{"formula": "amorphous In-Ga mixed oxide with a molar In-to-Ga ratio of 2:1", "case": "In atom (bonded to 6 O; 3.67 Å from the defect) at interstitial H (charge -1; as H on metal; nearest metals Ga at 1.5 Å, In at 2.5 Å, Ga at 2.6 Å, Ga at 3.1 Å and In at 3.4 Å)", "xc": "HSE06 on r²SCAN geometries", "remark": "such values missed their lab check, which had only other elements; a learned potential made the glass; usually not the lowest form at this charge; includes a lasting rearrangement of the glass", "¹¹⁵In quadrupolar coupling constant C_Q [MHz]": 134}
{"formula": "phosphorus occupying an indium lattice site near the interface of Al₂O₃ on In-terminated InP(001)", "case": "at 0.4 Å into InP off interface 1, the cation-terminated InP (001) upper face bordering Al₂O₃, with bonds to 3 O and 2 P", "xc": "HSE", "remark": "one site in one model; a metastable level; a charge may be bound only by the small cell; this method missed its lab check", "defect transition level (+1/0) above E_V of InP [eV]": 0.55, "thermodynamic transition level (+1/0), energy below the conduction band edge of InP [eV]": 0.77, "(+1/0) charge transition level above the a-Al₂O₃ VBM [eV]": 2.27, "E_CBM(a-Al₂O₃) − ε(+1/0) [eV]": 3.16}
{"formula": "amorphous In-Zn mixed oxide with a molar In-to-Zn ratio of 1:2", "case": "O atom (neighbours Zn at 1.87 Å (which has 3 O), Zn at 1.99 Å (4 O), Zn at 2.00 Å (4 O), Zn at 2.03 Å (4 O); 2.8 Å from the defect) at an O vacancy (charge +2; the missing O was bonded to 1 In and 3 Zn; nearest metals Zn at 1.6 Å, Zn at 2.2 Å, Zn at 2.2 Å, In at 3.2 Å and In at 3.3 Å)", "xc": "r²SCAN", "remark": "not checked against measurements; a learned potential made the glass; includes a lasting rearrangement of the glass; without the cell's charged background, about 0.2 eV higher per unit of positive charge; with the core hole its sign may differ", "O 1s binding energy shift in the initial-state approximation, relative to the O mean in the pristine film [eV]": 0.88, "defect-induced initial-state shift in the O 1s binding energy of the same atom [eV]": 0.69}
{"formula": "reaction Ta(NH2)Cp2* → TaCp2(NH)* + H* on N-terminated ε-TaN(10-11)", "xc": "r²SCAN+rVV10//rev-vdW-DF2", "remark": "the same calculation in rev-vdW-DF2 missed its lab check", "transition-state energy relative to the adsorbed reactant [eV]": 1.26}
{"formula": "gallium monoarsenide (GaAs)", "sg": "F4̄3m", "case": "Sb dopant on the As sublattice at the Ga-core Lomer dislocation (pure edge), Burgers vector 1/2⟨110⟩, line along ⟨110⟩, glide plane (001), core structure: 5/7 ring, one defect per 16.0 Å of line", "xc": "r²SCAN", "remark": "the crystal between the cell's cores is strongly sheared", "nearest-neighbour distance of Sb in the bulk, charge state 0 [angstrom]": 2.59, "Löwdin atomic charge on Sb in the bulk (q = 0) [e]": 0.22, "defect-induced volume change upon relaxation in the bulk, charge 0 [Å3]": 11.3}
{"formula": "titanium(IV) oxide (TiO₂)", "sg": "I4₁/amd", "case": "(110) surface, anatase structure, 16.0 Å slab, relaxed in the 1×1 cell, cut between atomic planes 1.34 Å apart, with Ti and O outermost on both sides, for the O atom 0.04 Å below the outermost atom", "xc": "r²SCAN", "remark": "may depend on the slab's thickness; the clean faces are a reconstruction, which may need heat to form", "outward displacement from the ideal bulk position [angstrom]": -0.16, "in-plane displacement from the bulk position [angstrom]": 1.39, "partial charge from Bader analysis [e]": -1.02, "closest O-Ti contact [angstrom]": 1.799}
{"formula": "C₂H₄NO₂⁻ binding to [Al(C₂H₄NO₂)₂(H₂O)₂]⁺ in water to give [Al(C₂H₄NO₂)₃] with release of 2 H₂O", "case": "ligand, in any protonation state: glycinate", "xc": "ωB97M-V/SMD//B3LYP-D4 with 12 explicit outer waters", "remark": "this method missed its lab check; the method's mean absolute error on like measurements is 2.5 log units", "log₁₀ K_bind (25 °C)": 3.5, "standard reaction Gibbs energy at 25 °C [kJ mol⁻¹]": -19.9}
{"formula": "aqueous equilibrium [Zr(OH)4(H2O)2] + H3P2O7⁻ + H⁺ ⇌ [Zr(P2O7)(H2O)6]", "case": "ligand, in any protonation state: pyrophosphate", "xc": "PBE0-D3(BJ)/SMD//B3LYP-D4 with no outer waters and a literature proton hydration energy", "remark": "not checked against measurements, and ωB97M-V/SMD's mean absolute error on binding constants is 9.3 log units", "log K value for the reaction at 25 °C": 17.0}
{"formula": "a single Nb adatom at a close-packed step of fcc Co(100)", "xc": "RPBE", "remark": "the adatom is metastable, as it's lower once it enters or rearranges the surface", "relative energy of the lower-edge step site (terrace = 0) [eV]": -0.440}
{"formula": "bare molybdenum (110) substrate", "case": "band of the rock of CH3 bonded to three Mo (the higher in wavenumber of 2 such; one mode per cell) at the reacting site after the step OMe* → O* + CH3* (earlier: OMe is adsorbed alone), cell covering 1.1 square nanometres", "xc": "r²SCAN+rVV10", "remark": "not checked against measurements; the product may have lower forms", "infrared band strength per cell for out-of-plane polarisation [km/mol]": 0.0}
{"formula": "2H-WS₂:Fe (P63/mmc, [Fe] = 7.7×10²⁰ cm⁻³, 4.17% of W sites)", "case": "bulk layered crystal, ordered array of neutral dopants, lattice fixed at undoped r2SCAN+rVV10, site symmetry -6m2, no SOC", "xc": "r²SCAN on r²SCAN+rVV10 geometries", "remark": "not checked against measurements; another form is close in energy, and other methods may prefer it; the valence band edge is ill-defined", "computed center energy of the second-lowest majority-spin in-gap band relative to E_v [eV]": 0.59, "computed lower edge of the second-lowest majority-spin in-gap impurity band relative to the valence band maximum [eV]": 0.47, "computed upper band edge of the second-lowest majority-spin defect band in the gap, relative to the valence band top [eV]": 0.64, "filling of the second-lowest spin-majority impurity band within the gap [%]": 0.0, "Fe-projected weight of the second-lowest majority-spin impurity band within the bandgap [%]": 8, "share of the second-lowest majority-spin intragap impurity band carried by the host atoms adjacent to the Fe dopant [%]": 13}
{"formula": "Si(110), with one H on each top Si atom", "case": "ordered monolayer of the alkene C10H20 (Si-H* + R-CH=CH2 → Si-CH2CH2R*, R = octyl)", "xc": "optB88-vdW on rev-vdW-DF2 geometries", "remark": "this kind of calculation missed its lab check", "molecular surface concentration (3.19 or 4.79, whichever has the lower energy per molecule) [molecules/nm²]": 4.79}
{"formula": "aqueous [Ge(C6H5O)(OH)4]⁻", "case": "trigonal bipyramidal, singlet, ligand bound by 1 phenolic O; ligand, in any protonation state: phenolate", "xc": "ωB97M-V/SMD//B3LYP-D4 with no outer waters", "orbital energy of the HOMO [eV]": -8.109, "lowest virtual orbital energy ε_L (possibly a diffuse state) [eV]": 0.764, "continuum solvation energy [kJ mol⁻¹]": -264.8, "dipole moment about the center of mass [D]": 6.35}
{"formula": "additional ruthenium atom in an amorphous SiBCN matrix containing 8% hydrogen", "case": "averaged over cells with only the lowest-energy site of each counted", "xc": "r²SCAN", "remark": "not checked against measurements; the glass is a bond-switching model; the guest binds to a flaw of the glass in some cells; charge or spin leaves the guest in some cells", "(+2/+1) defect level above the top of the valence band [eV]": 0.61, "(+1/0) defect level above the top of the valence band [eV]": 0.80}
{"formula": "hydroxylated monoclinic HfO2(-111), with 2.3 terminal OH and 2.3 bridging OH per nm²", "case": "W atom (in C5O5W; bonded to 5 C, and to O of the surface) of the adsorbed product of the step W(CO)6 → W(CO)5* + CO, coverage 0.76 per nm²", "xc": "PBEsol ΔSCF on r²SCAN+rVV10 geometries", "remark": "its lab check passed, but had no case like this; its calibration, in a metal, may not carry over; the product may have lower forms; less sure for a transition metal in a compound", "binding energy E_b of the tungsten 4f7/2 level with respect to the vacuum level of the surface without adsorbates (calibrated to one measured line) [eV]": 36.71}
{"formula": "the reaction Si2Cl6* → SiCl2SiCl3* + Cl* on Si-terminated C54-TiSi2(111) precovered with 13.2 F per nm²", "case": "1.36 nm² cell", "xc": "harmonic transition-state theory on RPBE//rev-vdW-DF2", "remark": "the layer has a lower arrangement that the search missed; the surface itself rearranges; counts from the reactant's rearranged layer; the top may be too high, as its layer is in a higher form than the reactant's; the search may have missed a lower arrangement of the layer; may include a further rebuilding of the surface; the layer is metastable; the barrier may be too low, as DFT didn't follow the whole path; may be too fast, as any rise to the separated fragments isn't counted", "decadic logarithm of the reactive sticking coefficient at 300 °C in the absence of blocking by the layer": -20.7}